## NbN (I4$_{1}$md), (001) biaxial strain, ε = -2.25%
GGA-PBE results
remark: without LO-TO splitting
highest optical phonon frequency at Γ: 584 cm⁻¹

## EuSr (Cmmm), [010]–[001] shear strain: +3%
r²SCAN results
net magnetization: 0.0 Bohr magnetons per atom

## WO3 (Cmcm)
GGA-PBEsol results
remark: doubtful
hole effective mass (harmonic mean over directions): 1.665 m₀

## ReSTe (R3m)
DFT-LDA results
electronic density of states near the Fermi level (within about 0.2 eV): 0.804 states/eV per atom
mean Fermi speed: 2.961 10⁵ m/s

## AlGa$_{2}$SbAs$_{2}$ (Cm), (001) biaxial strain, ε = +1%
DFT-LDA results
atomic volume: 24 Å³/atom

## Zn$_{4}$CdS$_{5}$ (P3m1)
SevenNet-l3i5+D3(BJ) (machine-learned potential) results
atomic volume: 21 Å³/atom

## HfN (P6$_{3}$mc)
RPBE results
remark: doubtful: it includes the strain energy of another functional's geometry
E$_{f}$: -1.3 eV per atom
expt.: HfN (Fm-3m): formation enthalpy -369.2 kJ/mol (298.15 K)

## PbAl2 (Immm)
PET-MAD-S 1.6 (machine-learned potential) results
E$_{f}$: 0.3 eV per atom